Calculated properties

[rev-vdW-DF2] splitting of surface-bound BOC(CH₃)(CHC(CH₃)(O)) into surface-bound acac and one B adatom on the (111) face of Mo, acac: acetylacetonate: breaking B-O bond distance at the TS = 2.12 Å, imaginary frequency of the transition state (magnitude, rigid slab) = 131 cm⁻¹, net Bader charge of the adsorbate at the transition state = -1.84 e, zero-point energy correction to the forward activation energy = -0.02 eV